Computed values

tetragonal InGaMoO6 (space group P42nm)
functional: DFT-r2SCAN
number of 5s electrons per indium atom in filled states: 0.5
band center ε_5s − E_VBM of occupied In states: -5.38 eV
number of 5p electrons per indium atom in filled states: 0.6
band center ε_5p − E_VBM of occupied In states: -3.75 eV
number of 4s electrons per gallium atom in filled states: 0.5
band center ε_4s − E_VBM of occupied Ga states: -6.22 eV

hexagonal Zr6MnAu2 (space group P-62m)
functional: DFT-r2SCAN
number of 4d electrons per zirconium atom in filled states: 3.1
EF-referenced center of mass of the occupied Zr 4d partial DOS: -1.55 eV
number of 3d electrons per manganese atom in filled states: 5.9
EF-referenced center of mass of the occupied Mn 3d partial DOS: -2.09 eV
number of 5d electrons per gold atom in filled states: 9.5
EF-referenced center of mass of the occupied Au 5d partial DOS: -5.27 eV

monoclinic Tl2GdP2S7 (space group C2/m)
functional: r2SCAN+rVV10
number of 6s electrons per thallium atom in filled states: 1.9
band center ε_6s − E_VBM of occupied Tl states: -3.74 eV
number of 6p electrons per thallium atom in filled states: 0.8
number of 5d electrons per gadolinium atom in filled states: 1.7
number of 4f electrons per gadolinium atom in filled states: 7.1
band center ε_4f − E_VBM of occupied Gd states: -4.44 eV

orthorhombic Fe5CuAl6 (space group Cmmm)
functional: DFT-r2SCAN
number of 3d electrons per iron atom in filled states: 6.9
EF-referenced center of mass of the occupied Fe 3d partial DOS: -2.68 eV
number of 3d electrons per copper atom in filled states: 9.7
EF-referenced center of mass of the occupied Cu 3d partial DOS: -4.01 eV
number of 3p electrons per aluminum atom in filled states: 2.5
EF-referenced center of mass of the occupied Al 3p partial DOS: -4.26 eV

Y3Rh2Ge4 (space group C2/m)
functional: DFT-r2SCAN
number of 4p electrons per germanium atom in filled states: 2.9
EF-referenced center of mass of the occupied Ge 4p partial DOS: -3.18 eV

melilite-type Sr2ZnGe2O7
functional: DFT-r2SCAN
number of 3d electrons per zinc atom in filled states: 9.9
band center ε_3d − E_VBM of occupied Zn states: -3.45 eV
number of 4s electrons per germanium atom in filled states: 0.5
band center ε_4s − E_VBM of occupied Ge states: -6.57 eV
number of 4p electrons per germanium atom in filled states: 1.0
band center ε_4p − E_VBM of occupied Ge states: -3.61 eV

triclinic C14H14Au2Cl2FeO2 (space group P-1)
functional: r2SCAN+rVV10
number of 3d electrons per iron atom in filled states: 6.7
band center ε_3d − E_VBM of occupied Fe states: -0.81 eV
number of 5d electrons per gold atom in filled states: 9.5
band center ε_5d − E_VBM of occupied Au states: -2.67 eV
number of 1s electrons per hydrogen atom in filled states: 0.7
band center ε_1s − E_VBM of occupied H states: -6.43 eV

monoclinic Mn3O4F2 (space group Cm)
functional: r2SCAN+U
number of 3d electrons per manganese atom in filled states: 4.8
band center ε_3d − E_VBM of occupied Mn states: -3.69 eV
number of 2p electrons per oxygen atom in filled states: 5.0
band center ε_2p − E_VBM of occupied O states: -3.10 eV
number of 2p electrons per fluorine atom in filled states: 5.7
band center ε_2p − E_VBM of occupied F states: -4.95 eV

LaNi2GaSb (space group P4/nmm)
functional: DFT-r2SCAN
number of 5p electrons per antimony atom in filled states: 3.6
EF-referenced center of mass of the occupied Sb 5p partial DOS: -3.58 eV

C4H14Br4N2Sn (space group P21/c)
functional: r2SCAN+rVV10
number of 5p electrons per tin atom in filled states: 1.3
band center ε_5p − E_VBM of occupied Sn states: -2.95 eV
number of 2p electrons per carbon atom in filled states: 3.2
band center ε_2p − E_VBM of occupied C states: -4.62 eV
number of 4p electrons per bromine atom in filled states: 5.4
band center ε_4p − E_VBM of occupied Br states: -1.05 eV

monoclinic C6H8ClNO3 (space group P21/c)
functional: r2SCAN+rVV10
number of 2p electrons per nitrogen atom in filled states: 3.5
band center ε_2p − E_VBM of occupied N states: -6.53 eV
number of 3p electrons per chlorine atom in filled states: 5.7
band center ε_3p − E_VBM of occupied Cl states: -0.25 eV

tetragonal LaNiAgSn2 (space group P4/nmm)
functional: DFT-r2SCAN
number of 5d electrons per lanthanum atom in filled states: 2.2
EF-referenced center of mass of the occupied La 5d partial DOS: -2.25 eV
number of 4f electrons per lanthanum atom in filled states: 0.2
EF-referenced center of mass of the occupied La 4f partial DOS: -1.52 eV
number of 3d electrons per nickel atom in filled states: 8.9
EF-referenced center of mass of the occupied Ni 3d partial DOS: -1.93 eV

orthorhombic Ca3Ni2In7 (space group Cmmm)
functional: DFT-r2SCAN
number of 3d electrons per nickel atom in filled states: 8.9
EF-referenced center of mass of the occupied Ni 3d partial DOS: -1.75 eV
number of 5s electrons per indium atom in filled states: 1.3
EF-referenced center of mass of the occupied In 5s partial DOS: -5.41 eV
number of 5p electrons per indium atom in filled states: 2.4
EF-referenced center of mass of the occupied In 5p partial DOS: -2.49 eV

tetragonal TiNb2In (space group P4/mmm)
functional: DFT-r2SCAN
number of 3d electrons per titanium atom in filled states: 2.8
EF-referenced center of mass of the occupied Ti 3d partial DOS: -1.32 eV
number of 4d electrons per niobium atom in filled states: 4.3
EF-referenced center of mass of the occupied Nb 4d partial DOS: -1.73 eV
number of 5s electrons per indium atom in filled states: 1.0
EF-referenced center of mass of the occupied In 5s partial DOS: -6.53 eV

hexagonal LaGdZn6Si3 (space group P-6)
functional: DFT-r2SCAN
number of 5d electrons per lanthanum atom in filled states: 2.7
EF-referenced center of mass of the occupied La 5d partial DOS: -3.06 eV
number of 4f electrons per lanthanum atom in filled states: 0.2
EF-referenced center of mass of the occupied La 4f partial DOS: -2.11 eV
number of 5d electrons per gadolinium atom in filled states: 2.6
EF-referenced center of mass of the occupied Gd 5d partial DOS: -2.99 eV

Rb3Ag2Br7 (space group I4/mmm)
functional: r2SCAN+rVV10
number of 4p electrons per rubidium atom in filled states: 6.0
EF-referenced center of mass of the occupied Rb 4p partial DOS: -9.90 eV
number of 4d electrons per silver atom in filled states: 9.6
EF-referenced center of mass of the occupied Ag 4d partial DOS: -3.80 eV
number of 4p electrons per bromine atom in filled states: 5.6
EF-referenced center of mass of the occupied Br 4p partial DOS: -1.96 eV

rhombohedral Ag2NiCr3Se8 (space group R-3m)
functional: DFT-r2SCAN
number of 4d electrons per silver atom in filled states: 9.7
EF-referenced center of mass of the occupied Ag 4d partial DOS: -4.01 eV
number of 3d electrons per nickel atom in filled states: 8.6
EF-referenced center of mass of the occupied Ni 3d partial DOS: -2.57 eV
number of 3d electrons per chromium atom in filled states: 4.7
EF-referenced center of mass of the occupied Cr 3d partial DOS: -2.08 eV

triclinic Rb8Au2HgO (space group P-1)
functional: DFT-r2SCAN
number of 4p electrons per rubidium atom in filled states: 6.0
EF-referenced center of mass of the occupied Rb 4p partial DOS: -12.95 eV
number of 5d electrons per gold atom in filled states: 9.9
EF-referenced center of mass of the occupied Au 5d partial DOS: -3.79 eV
number of 5d electrons per mercury atom in filled states: 10
EF-referenced center of mass of the occupied Hg 5d partial DOS: -7.77 eV

monoclinic Cs2HPO4·2H2O (space group P21/c)
functional: DFT-r2SCAN
number of 5p electrons per cesium atom in filled states: 6.0
band center ε_5p − E_VBM of occupied Cs states: -6.23 eV
number of 1s electrons per hydrogen atom in filled states: 0.4
band center ε_1s − E_VBM of occupied H states: -6.74 eV
number of 3p electrons per phosphorus atom in filled states: 1.1
band center ε_3p − E_VBM of occupied P states: -4.52 eV

rhombohedral CsRb2KAu4 (space group R-3m)
functional: DFT-r2SCAN
number of 5d electrons per gold atom in filled states: 9.9
band center ε_5d − E_VBM of occupied Au states: -2.80 eV

hexagonal RhIn6Sb2 (space group P-62m)
functional: r2SCAN+rVV10
number of 5s electrons per antimony atom in filled states: 1.6
EF-referenced center of mass of the occupied Sb 5s partial DOS: -9.12 eV
number of 5p electrons per antimony atom in filled states: 3.3
EF-referenced center of mass of the occupied Sb 5p partial DOS: -3.13 eV

tetragonal InMoSbO6 (space group P42nm)
functional: DFT-r2SCAN
number of 5s electrons per indium atom in filled states: 0.5
band center ε_5s − E_VBM of occupied In states: -7.29 eV
number of 5p electrons per indium atom in filled states: 0.7
band center ε_5p − E_VBM of occupied In states: -5.77 eV
number of 4d electrons per molybdenum atom in filled states: 3.7
band center ε_4d − E_VBM of occupied Mo states: -3.93 eV

Gd4IrCd (space group F-43m)
functional: DFT-r2SCAN
number of 4d electrons per cadmium atom in filled states: 9.9
EF-referenced center of mass of the occupied Cd 4d partial DOS: -8.83 eV

monoclinic Au7Zn3Ga (space group C2/m)
functional: DFT-r2SCAN
number of 5d electrons per gold atom in filled states: 9.8
EF-referenced center of mass of the occupied Au 5d partial DOS: -4.59 eV
number of 3d electrons per zinc atom in filled states: 10
EF-referenced center of mass of the occupied Zn 3d partial DOS: -7.67 eV
number of 4s electrons per gallium atom in filled states: 1.5
EF-referenced center of mass of the occupied Ga 4s partial DOS: -6.47 eV